DFT results

[PBEsol on r²SCAN geometries] Li substituting for Ta in amorphous Ta₃₆Si₁₄N₅₀, site average (remark: not checked against measurements; a learned potential made the glass; only 1 site gave a value): ΔE_sub, reference: bulk Li, bulk Ta = 0.03 eV
[scalar-relativistic ωB97M-V] an isolated pair of neutral S and Au atoms, lowest electronic state found, head-on collision, by centre-of-mass energy (remark: not checked against measurements): turning-point distance for a collision energy of 1000 eV = 0.599 Å, turning-point distance for a collision energy of 3000 eV = 0.4205 Å
[r²SCAN+rVV10//rev-vdW-DF2] Al–ligand bond cleavage in Al(N(CH₃)₂)2* yielding Al(N(CH₃)₂)* and N(CH₃)₂* on the Al/Ni-terminated NiAl(110) slab (remark: the same calculation in rev-vdW-DF2 missed its lab check): energy barrier for the surface reaction from the adsorbed initial state = 1.10 eV
[r²SCAN+rVV10] single Mo atom adsorbed on a pseudomorphic Co bilayer on Cu(111) (remark: this method missed its lab check on metal adatoms; the added element's arrangement is assumed): adsorption energy referenced to the isolated gas-phase atom (negative if bound) = -3.348 eV
[a collision-limit estimate on CCSD(T)//PBE0-D3(BJ)] gas-phase reaction [ZnCl(NMe2)]2 → 2 ZnCl(NMe2) (remark: not checked against measurements): maximum possible log10 k∞ at 200 °C, k∞ in s⁻¹ = -1.7, maximum possible log10 k∞ at 300 °C, k∞ in s⁻¹ = 2.0, maximum possible log10 k∞ at 400 °C, k∞ in s⁻¹ = 4.6
[r²SCAN with semicore states] amorphous InGaZnO4 of low density (5.53 g/cm³), O atom (bonded to 3 In and 1 Zn at 2.06 to 2.20 Å), defect-free, quenched sample 8 (remark: such values missed their lab check; a learned potential made the glass): ¹⁷O quadrupole coupling C_Q (eQV_zz/h) = -2.04 MHz
[rev-vdW-DF2] an adlayer of atomic C on Co(0001), 0.85 nm² cell (remark: not checked against measurements): E_f per adsorbate at 1.2 nm⁻² (average, referenced to CH₄(g) and H₂(g)) = 1.84 eV
[r²SCAN] polar orthorhombic (Pca21) HfO2 with uncompensated vacancies on 3.12% of the O sites, (001) film at 0% biaxial strain, Hf32O62 cell, uniform polarization reversal through the tetragonal structure (remark: not checked against measurements): end-point energy difference of the switching path (final minus initial) at fixed dopant arrangement = 0.0 meV per formula unit, spontaneous polarization Ps (half the switched charge along c) = 53.2 μC cm⁻²
[ωB97M-V//ωB97X-D3(BJ)] loss of Br⁺ from gas-phase SiF₂BrI⁺ leaving neutral SiF₂I (remark: not checked against measurements): D(0 K) = 5.58 eV
[harmonic transition-state theory on RPBE//rev-vdW-DF2] CH₃CCCCH₂(a) → CH₃CC(a) + CH₂C(a), RhAl(110), Al/Rh termination: log₁₀ of the forward rate constant kf (s⁻¹) at 200 °C = -1.6, log₁₀ of the forward rate constant kf (s⁻¹) at 300 °C = 1.1, log₁₀ of the forward rate constant kf (s⁻¹) at 400 °C = 2.9, log10 of the site-normalized backward rate constant in s⁻¹ at unit coverages, 300 °C = 5.2
[r²SCAN] quartz (silica) (space group P3₂21), substitutional As impurity at the Si site neighboring a substitutional C impurity at the Si site, net charge +1 e: atoms-in-molecules (AIM) charge of one silicon atom 4.9 Å from the defect's center = 3.23 e
[transition-state theory on r²SCAN+rVV10] clean W(110) surface, reaction C4H12NSi* + H2O → C4H13NOSi + H* at a full inhibitor layer of bis(dimethylamino)dimethylsilane (bound by SiMe2(NMe2)2 → SiC4H12N* + C2H6N*; 1.3 per nm²), 1.48 nm² surface unit cell, gas-phase pressure of 10 Pa (remark: this method missed its lab check on layers' densities and losses): log10 of the desorption rate constant of the gaseous product in s⁻¹ at 250 °C = 6.0, log10 of the probability of reaction per gas-surface collision at 250 °C = -2.2
[RPBE//r²SCAN+rVV10] HCl-treated amorphous Al₂O₃ (bare before treatment, 5.4 HCl/nm² adsorbed), removal of one surface atom as H2O(g), 1.11 nm² surface cell (remark: not checked against measurements; a rebuilt layer, which a real surface needn't reach; an upper bound; one patch of a glass that a learned potential made): energy required for removal at the least strongly held site found, any ligands being taken from the surface = 0.68 eV
[CCSD(T)//PBE0-D3(BJ)] gas-phase reaction Bi(OH)3 → Bi(OH)2 + OH (remark: not checked against measurements): DH_298 (bond dissociation enthalpy) = 331.5 kJ mol⁻¹
[PBEsol on r²SCAN+rVV10 geometries] Pca2_1 HfO₂ (011) slab in vacuum (8 cation layers), polar c axis, 1 O replaced by N on the positive surface and 1 by F on the negative surface per 37 Å² cell (remark: not checked against measurements; rough, as the bare film leaves this phase): energy change from the bare film (per pair of charges put on the faces, taking up HF and NH3 and giving off H2O, negative if favorable) = 1.701 eV
[harmonic transition-state theory on optB88-vdW//rev-vdW-DF2] the reaction MoO2* → MoO* + O* on Mo/N-terminated β-Mo2N(001) (remark: the same calculation in rev-vdW-DF2 missed its lab check on barriers): log₁₀ of the forward rate constant kf (s⁻¹) at 200 °C = -6.1, log₁₀ of the forward rate constant kf (s⁻¹) at 300 °C = -2.8, log₁₀ of the forward rate constant kf (s⁻¹) at 400 °C = -0.4, log10 of the site-normalized backward rate constant in s⁻¹ at unit coverages, 300 °C = 9.7
[PBEsol on r²SCAN geometries] Ru (space group P63/mmc), Mo on Ru's site at the I1 stacking fault on (0001) (remark: not checked against measurements; the reference site may not be converged): E_seg at the site nearest the fault plane, negative for binding = -0.032 eV
[rev-vdW-DF2] layer of SiH adsorbed on the silicon-terminated (101̄1) face of hexagonal-phase MoSi₂, surface cell area 1.07 nm²: electron work function at a surface coverage of 0.9 nm⁻² = 4.95 eV, layer-averaged Bader charge of the adsorbates at a surface density of 0.9 nm⁻² = -0.02 e, electron work function at a surface coverage of 3.7 nm⁻² = 4.62 eV, layer-averaged Bader charge of the adsorbates at a surface density of 3.7 nm⁻² = -0.03 e, electron work function at a surface coverage of 5.6 nm⁻² = 4.25 eV, layer-averaged Bader charge of the adsorbates at a surface density of 5.6 nm⁻² = -0.06 e
[HSE06] wurtzite GaN (space group P63mc), As on N's site next to a vacancy of Ga, charge -2, spin 1/2, about Cs symmetry: total spin population on the As atoms = 0.35 electrons, total spin population on the Ga atoms = 0.16 electrons, total spin population on the N atoms = 0.49 electrons
[HSE06] MgCu2-type SrAl2 (space group Fd-3m), r2SCAN structure: specific Sharvin conductance, (001) plane = 0.591 ×10¹⁵ S/m², specific Sharvin conductance, (110) plane = 0.568 ×10¹⁵ S/m², specific Sharvin conductance, (111) plane = 0.549 ×10¹⁵ S/m²
[r²SCAN molecular dynamics] bare Mo(110), one impact of a neutral 15 eV Ar atom, incident along the normal, aimed at a point 0.1 Å from the middle of the widest gap between the top atoms, on a line that passes 1.56 Å from Mo at the top and 1.72 Å from Mo at the top, slab at 0 K, depths below the host's highest atom, negative above it (remark: one trajectory, not a mean): projectile depth d(t = 1.3 fs) = -3.94 Å, projectile depth d(t = 8.9 fs) = -3.29 Å, projectile depth d(t = 16.6 fs) = -2.64 Å, projectile depth d(t = 24.4 fs) = -1.99 Å, projectile depth d(t = 32.9 fs) = -1.35 Å, projectile depth d(t = 41.6 fs) = -0.86 Å
[r²SCAN+rVV10] bare m-ZrO₂(1̄11) surface, reaction Zr* + 2 Ga(CH3)3(g) → [2 Ga in Zr's place, with 2 CH3 adsorbed]* + Zr(CH3)4(g) at a top Zr atom (originally bonded to 6 O), 1.33 nm² surface cell (remark: not checked against measurements): reaction energy for the conversion step = 3.16 eV
[HSE06] Al on In's site with added H near the interface of amorphous Al2O3 on amorphous In3GaZn2O8, 0.1 Å into the amorphous Al2O3 from interface 1 (remark: one site in one model; includes a wider rearrangement of the stack; not checked against measurements): energy released on binding a free H atom, with the defect in charge state +1 both before and after = 4.74 eV, Eb(H) at EF = midgap of a-In₃GaZn₂O₈ (vs. free H atom, Eb > 0 means bound) = 4.39 eV, hydrogen binding energy (positive when bound, relative to the free atom) for EF at the bottom of the conduction band of amorphous In₃GaZn₂O₈ = 3.26 eV
[r²SCAN] ZrB2 (space group P6/mmm), Al migration by the vacancy mechanism, on Zr's site, paired with a vacancy of Zr (remark: not checked against measurements; may not be converged with the cell's size): impurity–vacancy binding energy (positive if attractive) = 0.04 eV
[transition-state theory on rev-vdW-DF2//r²SCAN+rVV10] amorphous Si3N4 with 4.3 NH2 and 4.3 NH per nm², methoxo(methyl)bis(methylcyclopentadienyl)hafnium adsorbed, 1.16 nm² cell, gas at 10 Pa (remark: not checked against measurements; one patch of a glass that a learned potential made; the slab has a lower form): log10 of the equilibrium fractional coverage by the intact molecule at 250 °C, ignoring reactions = -7.9
[r²SCAN+rVV10] perovskite SrTiO3 with 1 La for Sr and 1 Al for Ti in 4 formula units, lowest arrangement found, (001) film clamped to the lattice of SrVO3, space group P2, pseudocubic axes a ≤ b (remark: this method missed its lab check; for one orientation of the dopants; r2SCAN+rVV10 missed a lab check of how strain shifts anatase's soft mode; omits the quantum motion that keeps real SrTiO3 non-polar): a-axis soft-mode frequency = 100 cm-1, soft-mode frequency (E ∥ b) = 110 cm-1, soft phonon frequency for polarization along c = 150 cm-1, a-axis soft-mode contribution normalized to the a-axis ionic dielectric constant = 0.15, fraction of the b-axis ionic permittivity due to the soft mode = 0.19, fraction of the c-axis ionic permittivity due to the soft mode = 0.42
[r²SCAN+rVV10] Ni_5 on clean TiN(100), minimum-energy surface-parallel geometry: smallest Ni-Ni separation within the cluster = 2.35 Å, min. distance to a surface nitrogen atom = 1.78 Å, overall charge state of the cluster from Bader charge analysis = -0.46 e, net Hirshfeld spin moment of the cluster = 1.6 μ_B, adhesion energy of the cluster to the support, without cluster relaxation energy (positive = attractive) = 9.29 eV
[scalar-relativistic CCSD(T)] isolated system of one neutral boron atom and one neutral argon atom, lowest state found, referenced to the free atoms (remark: not checked against measurements): two-body interaction energy at 1.3 Å separation = 8.107 eV, two-body interaction energy at 1.4 Å separation = 5.594 eV, two-body interaction energy at 1.5 Å separation = 3.999 eV, two-body interaction energy at 1.6 Å separation = 2.954 eV, two-body interaction energy at 1.8 Å separation = 1.719 eV, two-body interaction energy at 2 Å separation = 1.021 eV
[GGA-PBEsol] Ba-doped polar orthorhombic ZrO₂ (Pca2₁) with Ba on 6.25% of cation sites and charge-compensating vacancies on 3.12% of O sites, (001) film, εxx = εyy = -2%, single SQS cell (Zr₃₀Ba₂O₆₂) (remark: not checked against measurements): unit-cell dimension a = 5.193 Å, cell length b = 4.948 Å, c lattice parameter = 5.202 Å
[r²SCAN ΔSCF] diamond cubic silicon, substitutional In neighboring substitutional S, charge +1, atom: Si with 3 Si at 2.35 to 2.37 Å and 1 S at 2.36 Å, 2.4 Å from the defect (remark: such values missed their lab check; one k-point can split like atoms by about 0.3 eV; the frozen core may make Si's shifts 10 to 20% too large): Si 2p core-level binding energy shift from the defect-free crystal = 1.28 eV, Si 2p initial-state CLS vs. defect-free bulk = 1.32 eV, core-hole screening component of the silicon 2p XPS chemical shift vs. the defect-free crystal = -0.04 eV
[harmonic transition-state theory on r²SCAN+rVV10//rev-vdW-DF2] the reaction SiHCl2* → SiHCl* + Cl* on Si-terminated PtSi(011) (axes b < a < c) (remark: the same calculation in rev-vdW-DF2 missed its lab check on barriers; no saddle was found on the path): log₁₀ of the forward rate constant kf (s⁻¹) at 200 °C = 9.1, log₁₀ of the forward rate constant kf (s⁻¹) at 300 °C = 9.9, log₁₀ of the forward rate constant kf (s⁻¹) at 400 °C = 10.4, log10 of the site-normalized backward rate constant in s⁻¹ at unit coverages, 300 °C = 7.0
[PBE0-D3(BJ)/SMD//B3LYP-D4] NH₃-assisted Si(NH₂)₂(OH)-NHSiH₃ + H2O reaction (aqueous Si–N cleavage, silicon nitride cluster model), associative pathway, 3 additional explicit waters, etchant concentration 1 mol/L (remark: this method missed its lab check): Gibbs free energy of the fourth intermediate (adduct) relative to the separated reactants at 25 °C = 14.4 kJ mol⁻¹, ΔG of TS5 (Si–N cleavage) vs. separated reactants at 25 °C = 16.7 kJ mol⁻¹, Gibbs free energy change from the separated reactants to the product complex at 25 °C = -24.2 kJ mol⁻¹